Computed values

the aqueous cleavage of the Si-O bond of Si(OSiH3)F2-OSiH3 (a cluster model of SiO2) by H3PO4, 2 further explicit waters, etchant at 1 mol/L, associative path / ωB97M-V/C-PCM//B3LYP-D4 (remark: this method missed its lab check) / G(reactant complex) − G(separated reactants) at 25 °C: 33.0 kJ/mol / Gibbs free energy of the first intermediate (adduct) relative to the separated reactants at 25 °C: 25.9 kJ/mol / G_rel of intermediate 2 (adduct, 25 °C, reference: reactants at infinite separation): 53.2 kJ/mol / ΔG(TS3, Si–O cleavage) vs. separated reactants at 25 °C: 65.6 kJ/mol / ΔG of the product complex vs. separated reactants (25 °C): 33.6 kJ/mol
acid hydrolysis of the Si–O bond in the low-k organosilicate cluster model Si(CH3)(OH)2-OSiH3 by aqueous H3O⁺, associative pathway, 6 additional explicit waters, etchant concentration 1 mol/L / ωB97M-V/SMD//B3LYP-D4 (remark: this method missed its lab check; probably too high, as the hydronium must stay beside the bond) / G(reactant complex) − G(separated reactants) at 25 °C: 15.8 kJ/mol / free energy of TS1 (Si–O formation with H transfer) relative to the isolated reactants at 25 °C: 72.0 kJ/mol / ΔGIM relative to the sum of the isolated reactants (adduct intermediate, T = 25 °C): 70.9 kJ/mol / G(TS2) − G(separated reactants) for the Si–O bond-breaking step at 25 °C: 74.7 kJ/mol / ΔG of the product complex vs. separated reactants (25 °C): 37.9 kJ/mol
the aqueous cleavage of the Si-Si bond of SiH(SiH3)2-SiH3 (a cluster model of silicon) by water, 1 further explicit water, in pure water, direct path with no adduct / r2SCAN-D4/SMD//B3LYP-D4 (remark: this method missed its lab check) / G(reactant complex) − G(separated reactants) at 25 °C: 18.8 kJ/mol / ΔG of the product complex vs. separated reactants (25 °C): -23.5 kJ/mol
oxidation of the Si-Si bond of a cluster-model native oxide of silicon, SiH(OSiH3)(SiH3)-SiH3, by H2O2 with added HCl in water, one-step oxidation by 1 molar preassociated etchant with 3 added explicit waters / ωB97M-V/SMD//B3LYP-D4 (remark: this method missed its lab check) / G(reactant complex) − G(separated reactants) at 25 °C: 31.2 kJ/mol / Gibbs free energy of activation from the separated reactants, 2 × Si–O formed, Si–Si and O–O broken, 2 H transferred, T = 25 °C: 113.2 kJ/mol / ΔG of the product complex vs. separated reactants (25 °C): -501.3 kJ/mol
reaction in water in which HF, acting with acetic acid, cleaves the Si–Ge bond of a SiH2(GeH3)-GeH3 cluster used to model SiGe, microsolvated by 3 additional H2O, c(preassociated etchant) = 1 mol/L, associative path / ωB97M-V/SMD//B3LYP-D4 (remark: this method missed its lab check) / G(reactant complex) − G(separated reactants) at 25 °C: 30.1 kJ/mol
Si–O bond cleavage in Si(OSiH3)(OH)2-OSiH3 (a cluster model of SiO2) by H3PO4 in aqueous solution, associative pathway, 6 additional explicit waters, etchant concentration 1 mol/L / r2SCAN-D4/SMD//B3LYP-D4 (remark: this method missed its lab check) / G(reactant complex) − G(separated reactants) at 25 °C: 16.4 kJ/mol / ΔG_TS1 relative to the sum of the isolated reactants (Si–O bond making, T = 25 °C): 62.5 kJ/mol / Gibbs free energy of the first intermediate (adduct) relative to the separated reactants at 25 °C: 51.9 kJ/mol / ΔG(separated reactants → TS2) at 25 °C (H transfer): 66.3 kJ/mol / G_rel of intermediate 2 (adduct, 25 °C, reference: reactants at infinite separation): 61.5 kJ/mol / ΔG(TS3, Si–O cleavage) vs. separated reactants at 25 °C: 65.8 kJ/mol
aqueous oxidation of the Ge-Si bond of Ge(OH)2-Si on an edge of a ten-atom cage cut from silicon and capped with H, as on a (100) face, with Si elsewhere (a cluster model of SiGe) by peracetic acid, 3 extra explicit H2O, [etchant] = 1 M, multistep oxidation pathway / r2SCAN-D4/SMD//B3LYP-D4 (remark: this method missed its lab check) / G(reactant complex) − G(separated reactants) at 25 °C: 8.8 kJ/mol / ΔG_TS1 relative to the sum of the isolated reactants (Si–O bond making, T = 25 °C): 86.1 kJ/mol / ΔG of the pre-cleavage intermediate measured from the separated reactants at 25 °C: 62.5 kJ/mol / Gibbs energy of the second transition state relative to the separated reactants (Ge-O forms, Ge-Si breaks and O-O breaks, 25 °C): 58.0 kJ/mol / ΔG of the product complex vs. separated reactants (25 °C): -416.1 kJ/mol
SiH(OH)2-H + H2O2 reaction (Si–H oxidation, aqueous), etchant conc. 1 M, single-step oxidation, 3 added explicit H₂O / ωB97M-V/SMD//B3LYP-D4 (remark: this method missed its lab check) / G(reactant complex) − G(separated reactants) at 25 °C: 21.8 kJ/mol / Gibbs free energy of the transition state (Si–O and H–O formation, Si–H and O–O cleavage) relative to the separated reactants at 25 °C: 115.8 kJ/mol / ΔG of the product complex vs. separated reactants (25 °C): -437.7 kJ/mol
the aqueous cleavage of the Si-O bond of SiF3-OSi(OH)3 (a cluster model of SiO2) by water (helped by F⁻), 3 further explicit waters, etchant at 1 mol/L, associative path / r2SCAN-D4/SMD//B3LYP-D4 (remark: this method missed its lab check) / G(reactant complex) − G(separated reactants) at 25 °C: -6.3 kJ/mol / Gibbs free energy of the first intermediate (adduct) relative to the separated reactants at 25 °C: -35.2 kJ/mol / G(TS2) − ΣG(isolated reactants) for the Si–O bond-forming step at 25 °C: -0.1 kJ/mol / G_rel of intermediate 2 (adduct, 25 °C, reference: reactants at infinite separation): -13.3 kJ/mol / G_rel of the 3rd TS (H transfer, T = 25 °C, zero at separated reactants): 0.2 kJ/mol / G(INT3, adduct) − G(separated reactants) at 25 °C: 3.3 kJ/mol
OH⁻-mediated In–As bond scission in the InAs model cluster In(OH)2(H2O)-AsH2 in water, 4 additional explicit water molecules, 1 M etchant, hydrolysis / PBE0-D3(BJ)/SMD//B3LYP-D4 (remark: this method missed its lab check; includes the metal's uptake of water; the metal may hold too few waters) / G(reactant complex) − G(separated reactants) at 25 °C: -43.7 kJ/mol / ΔG(TS1) relative to the separated reactants, In-As bond breaking, 25 °C: 69.8 kJ/mol / G(INT) − G(separated reactants), bond broken, no new non-aqua group on the metal, 25 °C: 62.9 kJ/mol / ΔG(separated reactants → TS2) at 25 °C (H transfer): 70.5 kJ/mol / ΔG of the product complex vs. separated reactants (25 °C): 15.0 kJ/mol
the aqueous cleavage of the Si-Si bond of Si(OH)3-SiH2PH2 (a cluster model of phosphorus-doped silicon) by water, 3 further explicit waters, in pure water, associative path / ωB97M-V/SMD//B3LYP-D4 (remark: this method missed its lab check) / G(reactant complex) − G(separated reactants) at 25 °C: 11.9 kJ/mol / Gibbs free energy of the first intermediate (adduct) relative to the separated reactants at 25 °C: 54.3 kJ/mol / TS2 free energy referenced to the infinitely separated reactants (Si–Si bond rupture and H transfer, 25 °C): 94.5 kJ/mol / Gibbs energy of the 2nd intermediate with respect to the infinitely separated reactants at 25 °C (bond ruptured, new group attached to the centre): 67.5 kJ/mol / ΔG of the product complex vs. separated reactants (25 °C): -96.4 kJ/mol
HF2⁻-mediated W–O bond scission in the WO3 model cluster WO2(OH)-OWO2OH in water, 1 M etchant, 3 more waters treated explicitly, bond from the metal to the incoming group forms first / r2SCAN-D4/SMD//B3LYP-D4 (remark: this method missed its lab check; includes the metal's uptake of water; the metal may hold too few waters; forms with a further bridge, which can be much lower, were left out) / G(reactant complex) − G(separated reactants) at 25 °C: -60.4 kJ/mol / G(first intermediate) − G(separated reactants) at 25 °C (intermediate with the bond intact and a new non-water group on the metal): -86.4 kJ/mol / ΔG(TS2, W–F formation + H transfer) vs. separated reactants at 25 °C: -67.4 kJ/mol / ΔG(separated reactants → Int2) at 25 °C, with the bond still intact and a new ligand other than water on the metal: -113.9 kJ/mol / ΔG(TS3, W–O cleavage) vs. separated reactants at 25 °C: -61.3 kJ/mol
aqueous cleavage of the Ge-O bond of Ge(GeH3)3-OGeH3 (a cluster model of germanium's native oxide) by HF with H3O⁺, microsolvated by 3 additional H2O, c(preassociated etchant) = 1 mol/L, associative path / r2SCAN-D4/SMD//B3LYP-D4 (remark: this method missed its lab check; a structure keeps a stray imaginary mode) / G(reactant complex) − G(separated reactants) at 25 °C: 6.2 kJ/mol
aqueous-phase scission of the Si–Si bond in SiH3-SiH3 (a molecular model of silicon) by HF, associative pathway, 2 additional explicit waters, etchant concentration 1 mol/L / r2SCAN-D4/SMD//B3LYP-D4 (remark: this method missed its lab check) / G(reactant complex) − G(separated reactants) at 25 °C: 28.6 kJ/mol / G(TS1) − ΣG(isolated reactants) at 25 °C (Si–F bond formation and 2 H transfers): 109.6 kJ/mol / ΔGIM relative to the sum of the isolated reactants (adduct intermediate, T = 25 °C): 102.9 kJ/mol / TS2 free energy referenced to the infinitely separated reactants (Si–Si bond rupture and H transfer, 25 °C): 108.4 kJ/mol / ΔG of the product complex vs. separated reactants (25 °C): -53.3 kJ/mol
Si–Si bond cleavage by water in the Si cluster model SiH2(SiH3)-SiH3 in the aqueous phase, pure water, 2 explicit water molecules added, direct reaction, no adduct formed / ωB97M-V/C-PCM//B3LYP-D4 (remark: this method missed its lab check) / G(reactant complex) − G(separated reactants) at 25 °C: 30.4 kJ/mol / Gibbs energy of the transition state relative to the separated reactants (Si-O forming, Si-Si breaking and H transfer, 25 °C): 161.7 kJ/mol / ΔG of the product complex vs. separated reactants (25 °C): -44.2 kJ/mol
In–P bond cleavage in In(OH)2(H2O)-PH2 (a cluster model of InP) by HF in aqueous solution, 1 M etchant, 4 more waters treated explicitly, bond from the metal to the incoming group forms first / LC-ωPBE-D3(BJ)/SMD//B3LYP-D4 (remark: this method missed its lab check; includes the metal's uptake of water; the metal may hold too few waters) / G(reactant complex) − G(separated reactants) at 25 °C: -19.6 kJ/mol / Gibbs free energy of the first transition state (H transfer) relative to the separated reactants at 25 °C: 31.4 kJ/mol / ΔG(INT1) relative to the separated reactants, bond intact and no new ligand but water on the metal, 25 °C: -2.3 kJ/mol / G(TS2) − ΣG(isolated reactants) for the In–F bond-forming step at 25 °C: 23.8 kJ/mol / ΔG(separated reactants → Int2) at 25 °C, with the bond still intact and a new ligand other than water on the metal: -11.9 kJ/mol / ΔG(TS3, In–P cleavage) vs. separated reactants at 25 °C: -0.4 kJ/mol
the aqueous oxidation of the Si-Si bond of SiH2F-SiH3 (a cluster model of silicon) by H2O2 with F⁻, 3 further explicit waters, etchant at 1 mol/L, its parts already together, multistep oxidation / r2SCAN-D4/SMD//B3LYP-D4 (remark: this method missed its lab check) / G(reactant complex) − G(separated reactants) at 25 °C: 14.1 kJ/mol / ΔGIM relative to the sum of the isolated reactants (adduct intermediate, T = 25 °C): 9.5 kJ/mol / Gibbs free energy of TS2 (Si–O bond formation, Si–Si and O–O bond cleavage, 2 H transfers) relative to the separated reactants at 25 °C: 13.1 kJ/mol / ΔG of the product complex vs. separated reactants (25 °C): -533.1 kJ/mol
the aqueous oxidation of the Si-Si bond of Si(OH)-Si at a corner of a ten-atom cage cut from silicon and capped with H, as on a (111) face (a cluster model of silicon) by H2O2 with HCl, 3 further explicit waters, etchant at 1 mol/L, its parts already together, multistep oxidation / r2SCAN-D4/SMD//B3LYP-D4 (remark: this method missed its lab check) / G(reactant complex) − G(separated reactants) at 25 °C: 16.7 kJ/mol / free energy of TS1 (Si–O formation with H transfer) relative to the isolated reactants at 25 °C: 80.8 kJ/mol / ΔGIM relative to the sum of the isolated reactants (adduct intermediate, T = 25 °C): 75.6 kJ/mol / Gibbs free energy of TS2 (Si–O formation, Si–Si and O–O cleavage, H transfer) relative to the separated reactants at 25 °C: 72.9 kJ/mol / ΔG of the product complex vs. separated reactants (25 °C): -479.3 kJ/mol
silicon nitride wet-etch step in which two HF molecules cleave the Si-N bond of the model cluster SiH(OH)2-NHSiH3 in water, microsolvated by 3 additional H2O, c(preassociated etchant) = 1 mol/L, associative path / PBE0-D3(BJ)/SMD//B3LYP-D4 (remark: this method missed its lab check) / G(reactant complex) − G(separated reactants) at 25 °C: 20.6 kJ/mol / ΔG_TS1 relative to the sum of the isolated reactants (Si–F bond making, T = 25 °C): 47.2 kJ/mol / ΔGIM relative to the sum of the isolated reactants (adduct intermediate, T = 25 °C): -10.0 kJ/mol / ΔG of the product complex vs. separated reactants (25 °C): -48.7 kJ/mol
aqueous-phase Si-O bond breaking of the silylated oxide or low-k film cluster model Si(C2H5)(CH3)2-OSiH3 by F⁻, associative pathway, 3 additional explicit waters, etchant concentration 1 mol/L / PBE0-D3(BJ)/SMD//B3LYP-D4 (remark: this method missed its lab check) / G(reactant complex) − G(separated reactants) at 25 °C: 38.2 kJ/mol / ΔG_TS1 relative to the sum of the isolated reactants (Si–F bond making, T = 25 °C): 99.1 kJ/mol / ΔGIM relative to the sum of the isolated reactants (adduct intermediate, T = 25 °C): 88.2 kJ/mol / G(TS2) − G(separated reactants) for the Si–O bond-breaking step at 25 °C: 91.4 kJ/mol / ΔG of the product complex vs. separated reactants (25 °C): 54.1 kJ/mol
water attack on cluster-modeled SiGe (GeH2(SiH3)-SiH3) with Ge-Si bond rupture in aqueous solution, pure water, 2 explicit water molecules added, direct reaction, no adduct formed / ωB97M-V/SMD//B3LYP-D4 (remark: this method missed its lab check) / G(reactant complex) − G(separated reactants) at 25 °C: 24.3 kJ/mol / ΔGTS vs. isolated reactants (Ge–O formation + Ge–Si scission + H transfer, T = 25 °C): 209.7 kJ/mol / ΔG of the product complex vs. separated reactants (25 °C): 30.3 kJ/mol
aqueous reaction of H3PO4 with Si(NH2)2(OH)–NHSiH3 (a molecular model of silicon nitride) to cleave the Si–N linkage, A-type (associative) path, +1 explicit H2O, 1 M etchant / LC-ωPBE-D3(BJ)/SMD//B3LYP-D4 (remark: this method missed its lab check) / G(reactant complex) − G(separated reactants) at 25 °C: -26.4 kJ/mol / Gibbs free energy of the first intermediate (adduct) relative to the separated reactants at 25 °C: -72.9 kJ/mol / G(TS2, 2 H transfers) − G(separated reactants) at 25 °C: -39.1 kJ/mol / G_rel of intermediate 2 (adduct, 25 °C, reference: reactants at infinite separation): -50.7 kJ/mol / G_rel of the 3rd TS (H transfer, T = 25 °C, zero at separated reactants): -36.3 kJ/mol / G(INT3, adduct) − G(separated reactants) at 25 °C: -55.0 kJ/mol
the aqueous cleavage of the B-F bond of [BF3-F]⁻ by water (helped by HF), 3 further explicit waters, etchant at 1 mol/L, direct path with no adduct / r2SCAN-D4/SMD//B3LYP-D4 (remark: this method missed its lab check) / G(reactant complex) − G(separated reactants) at 25 °C: 21.3 kJ/mol / free energy of activation for B–O bond formation with B–F bond cleavage and 3 hydrogen transfers at 25 °C, measured from the isolated reactants: 134.0 kJ/mol / ΔG of the product complex vs. separated reactants (25 °C): 35.7 kJ/mol
the aqueous cleavage of the Si-N bond of Si(CH3)(NH2)2-NHSiH3 (a cluster model of SiCN) by HF with H3PO4, 3 further explicit waters, etchant at 1 mol/L, its parts already together, associative path / ωB97M-V/SMD//B3LYP-D4 (remark: this method missed its lab check) / G(reactant complex) − G(separated reactants) at 25 °C: -15.2 kJ/mol / ΔG_TS1 relative to the sum of the isolated reactants (Si–F bond making, T = 25 °C): -9.1 kJ/mol / Gibbs free energy of the first intermediate (adduct) relative to the separated reactants at 25 °C: -66.9 kJ/mol / G_rel of intermediate 2 (adduct, 25 °C, reference: reactants at infinite separation): -30.9 kJ/mol / Gibbs free energy of TS3 (Si–O bond formation with H transfer) relative to the separated reactants at 25 °C: -24.0 kJ/mol / G(INT3, adduct) − G(separated reactants) at 25 °C: -94.8 kJ/mol